First-principles data

When a (110) film of PtPdCu2 (about 8 Å thick, with Au for the outermost Cu) is calculated with DFT (PBEsol) (remark: doubtful), the density of states N(E) averaged over approximately EF ± 0.2 eV is 0.999 states/eV per atom. We ran rev-vdW-DF2 on a free-standing 2D crystal of monoclinic MoReS4 (No. 7) (2 layers) and found that its density of states N(E) averaged over approximately EF ± 0.2 eV is 0.546 states/eV per atom. We ran DFT (PBEsol) on hexagonal HfNiGa(10-10) surface (No. 189) (5.9 Å film) and found that its density of states N(E) averaged over approximately EF ± 0.2 eV is 1.040 states/eV per atom. We ran hybrid DFT (HSE06) on a (110)-oriented slab of Sc2FePt (about 11 Å thick) (remark: doubtful: the result may owe much to the strain of another method's geometry) and found that its density of states N(E) averaged over approximately EF ± 0.2 eV is 0.381 states/eV per atom. When tetragonal Ta3Cr(110) surface (No. 123) (8.9 Å film) is calculated with DFT (LDA), the density of states N(E) averaged over approximately EF ± 0.2 eV is 1.036 states/eV per atom. When rhombohedral AgAl6(11-20) surface (No. 166) (7.2 Å film) is calculated with hybrid DFT (HSE06), the density of states N(E) averaged over approximately EF ± 0.2 eV is 0.320 states/eV per atom. When orthorhombic MoCr(010) surface (No. 65) (6.4 Å film) is calculated with DFT (PBEsol) (remark: doubtful), the density of states N(E) averaged over approximately EF ± 0.2 eV is 1.128 states/eV per atom, the DOS spin polarization near EF is -4.81 % and the maximum spin magnetic moment on a single atom is 1.096 μ_B. We ran DFT (r2SCAN) on tetragonal V4Fe5Ga (No. 123) (remark: doubtful) and found that its density of states N(E) averaged over approximately EF ± 0.2 eV is 0.632 states/eV per atom, its DOS spin polarization near EF is 54.82 % and its maximum spin magnetic moment on a single atom is 1.869 μ_B. When orthorhombic VPd2 (No. 71) is calculated with HLE17, the density of states N(E) averaged over approximately EF ± 0.2 eV is 0.904 states/eV per atom and the average Fermi velocity is 3.706 10⁵ m/s. We ran BEEF-vdW on rhombohedral Rh4Co(10-11) surface (No. 166) (6.9 Å film) and found that its density of states N(E) averaged over approximately EF ± 0.2 eV is 1.632 states/eV per atom, its DOS spin polarization near EF is -2.23 % and its maximum spin magnetic moment on a single atom is 1.802 μ_B. We ran r2SCAN+rVV10 on hexagonal W2MoCrN4(11-20) surface (No. 187) (7.0 Å film) and found that its density of states N(E) averaged over approximately EF ± 0.2 eV is 0.511 states/eV per atom. We ran DFT (r2SCAN) on cubic neptunium monosulfide(001) surface (No. 225) (8.1 Å film) and found that its density of states N(E) averaged over approximately EF ± 0.2 eV is 0.800 states/eV per atom, its DOS spin polarization near EF is 52.85 % and its maximum spin magnetic moment on a single atom is 3.684 μ_B. When monoclinic Nb5In2 (No. 12) is calculated with hybrid DFT (HSE06), the density of states N(E) averaged over approximately EF ± 0.2 eV is 0.638 states/eV per atom. We ran r2SCAN+SOC on cubic AuBi(110) surface (No. 225) (6.2 Å film) (remark: doubtful) and found that its density of states N(E) averaged over approximately EF ± 0.2 eV is 0.438 states/eV per atom. When monoclinic Zr8CN2(010) surface (No. 12) (7.7 Å film) is calculated with DFT (r2SCAN), the density of states N(E) averaged over approximately EF ± 0.2 eV is 0.777 states/eV per atom. We ran HSE06+D3(BJ) on a free-standing 2D crystal of monoclinic Zr2TaSe6 (No. 12) (1 layer) and found that its density of states N(E) averaged over approximately EF ± 0.2 eV is 0.263 states/eV per atom. When orthorhombic VPd11(010) surface (No. 65) (5.8 Å film) is calculated with DFT (r2SCAN), the density of states N(E) averaged over approximately EF ± 0.2 eV is 1.218 states/eV per atom. When cubic PtBiSe(001) surface (No. 198) (9.7 Å film) is calculated with DFT (r2SCAN), the density of states N(E) averaged over approximately EF ± 0.2 eV is 0.397 states/eV per atom. When hexagonal ScZrCu4Ga2(11-20) surface (No. 187) (6.2 Å film) is calculated with DFT (PBEsol), the density of states N(E) averaged over approximately EF ± 0.2 eV is 0.673 states/eV per atom. We ran DFT (LDA) on a (101)-oriented slab of V5W4Ru (about 9 Å thick ({510} on the underlying cubic axes), with Cr for the outermost V) and found that its density of states N(E) averaged over approximately EF ± 0.2 eV is 0.932 states/eV per atom, its DOS spin polarization near EF is 10.45 % and its maximum spin magnetic moment on a single atom is 2.961 μ_B. When the (100) surface of MnNiP (P4/nmm) (8.4 Å film) is calculated with hybrid DFT (HSE06), the density of states N(E) averaged over approximately EF ± 0.2 eV is 0.262 states/eV per atom, the DOS spin polarization near EF is 27.45 % and the maximum spin magnetic moment on a single atom is 4.262 μ_B. We ran SCAN+rVV10 on cubic ordered Si0.5Sn0.5(001) surface (No. 199) (14.3 Å film, hydrogen-capped) and found that its density of states N(E) averaged over approximately EF ± 0.2 eV is 0.158 states/eV per atom. When the (11-20) surface of PtNi2Si4 (R-3m) (5.5 Å film) is calculated with DFT (r2SCAN) (remark: doubtful), the density of states N(E) averaged over approximately EF ± 0.2 eV is 0.280 states/eV per atom. When TiTa4Nb5 (P4/mmm) is calculated with hybrid DFT (HSE06), the density of states N(E) averaged over approximately EF ± 0.2 eV is 1.293 states/eV per atom.